| compound | symmetry | system | method | remark | result |
|---|---|---|---|---|---|
| MgCdSSe | P3m1 | (11-20) surface, 8.3 Å film | HSE06@PBE | - | computed E$_{g}$ (direct) 3.217 eV |
| HfZrN2 | Pmmn | (100) surface, 6.3 Å film | PBE | - | vacuum work function 3.68 eV |
| rhombohedral ordered In$_{0.4}$Ga$_{0.6}$As$_{0.6}$Sb$_{0.4}$ | R3m, #160 | - | PBEsol+D3(BJ) | doubtful: it includes the strain energy of another functional's geometry | heat of formation -0.08 eV/atom |
| rhombohedral ordered Sc$_{0.5}$Al$_{0.5}$N | R-3m, #166 | Zn$_\text{Al}$ center, 1 in 8 | LDA | - | computed widest band gap in the vicinity of the Fermi level 0.515 eV; computed E$_{LUMO}$ − E$_{HOMO}$ 0.000 eV |
| trigonal ordered Sn$_{0.2}$Si$_{0.8}$C | P3m1, #156 | - | r²SCAN | - | computed widest band gap in the vicinity of the Fermi level 1.134 eV; computed E$_{LUMO}$ − E$_{HOMO}$ 1.134 eV |
| orthorhombic ordered Ge$_{0.5}$Sn$_{0.5}$O$_{2}$(010) | Cmmm, #65 | 6.6 Å film | HSE06@PBE | - | computed band-gap energy 2.85 eV |
| frohbergite (iron ditelluride) | - | (001) slab, 7.7 Å film | PBE | doubtful | near-Fermi-level density of states (DOS, window half-width ≈ 0.2 eV) 0.739 states/eV per atom |
| rhombohedral LiMg$_{2}$(10-10) | R32, #155 | 6.3 Å film | LDA | - | near-Fermi-level density of states (DOS, window half-width ≈ 0.2 eV) 0.498 states/eV per atom |
| Pd5AuAl9 | P31m | middle pair | PET-OMAD-S (machine-learned potential) | - | pairwise interaction energy ΔE$_{int}$ (positive = repulsive) 0.064 eV |
| cubic MnS$_{2}$ (manganese disulfide) | Pa-3, #205 | (001) slab, 5.5 Å film | PBE | - | vacuum work function 4.62 eV |
| Bi$_{3}$SbTe$_{4}$Se$_{2}$ | - | isolated sheet | HSE06@PBE | doubtful | conduction band minimum below the vacuum level 4.21 eV |
| trigonal Ga$_{3}$PAsSb(11-20) | P3m1, #156 | 6.1 Å film | PBEsol | - | conduction band minimum below the vacuum level 4.84 eV |
| hexagonal WN (tungsten mononitride) | P6$_{3}$mc, #186 | (10-10) slab, 7.5 Å film | PBEsol | doubtful: the cells may differ in a second way, such as a distortion that only some of them made, so their differences needn't come from the stated change | near-Fermi-level density of states (DOS, window half-width ≈ 0.4 eV) 0.582 states/eV per atom |
| rhombohedral InBP$_{2}$ | R3m, #160 | - | RPBE | - | average volume per atom 19.2 Å3/atom |
| tetragonal Na$_{2}$CdSnS$_{4}$(001) | I-42m, #121 | 9.9 Å film | PBE | - | conduction band minimum below the vacuum level 5.56 eV |
| rhombohedral CoNiSi$_{4}$ | R-3m, #166 | - | r²SCAN | - | average volume per atom 12.6 Å3/atom |
| tetragonal MoFeCuMg(110) | P4mm, #99 | 7.5 Å film | PBEsol | - | average nearest-neighbor distance 2.508 Å; slab thickness d between the centres of the outermost atoms 6.457 Å; minimum atomic pair distance r$_{min}$ 2.393 Å |
| trigonal Cd$_{5}$ZnO$_{6}$ | P-3m1, #164 | V$_\text{O}^{0}$ center (site 1 of 3), 36-atom cell | PBE+D3(BJ) | - | computed E$_{LUMO}$ − E$_{HOMO}$ 0.000 eV |
| rhombohedral ordered InP$_{0.25}$As$_{0.25}$Sb$_{0.5}$ | R3m, #160 | V$_\text{P}^{0}$ center, 32-atom cell | PBEsol | - | average nearest-neighbor outward relaxation at the defect site -0.295 Å; largest atomic shift in the host crystal 1.244 Å |
| orthorhombic PtNiGe$_{2}$(010) | Pmc2$_{1}$, #26 | 12.1 Å film | PBE | - | near-Fermi-level density of states (DOS, window half-width ≈ 0.2 eV) 0.561 states/eV per atom |
| trigonal NbMoC$_{2}$ | P-3m1, #164 | Nb$_\text{Mo}^{0}$ center, 36-atom cell, from the pure elements | r²SCAN | - | formation energy -0.76 eV |
| monoclinic HfTa$_{4}$C$_{5}$ (tetratantalum hafnium pentacarbide) | C2/m, #12 | V$_\text{C}^{0}$ center (next to 6 Ta), 30-atom cell, from the pure elements | r²SCAN+rVV10 | doubtful: it includes the strain energy of another functional's geometry | formation energy 0.79 eV |
| α-tin monoxide | - | Sn$_\text{i}^{0}$ center, 32-atom cell, O-rich | PBEsol | doubtful: it includes the strain energy of another functional's geometry | formation energy 6.45 eV |
| monoclinic ordered In$_{0.2}$Al$_{0.8}$P$_{0.6}$As$_{0.4}$ | Cm, #8 | Al$_\text{As}^{0}$ center (site 1 of 2), 30-atom cell, from the pure elements | revPBE | doubtful: it includes the strain energy of another functional's geometry | formation energy 3.74 eV |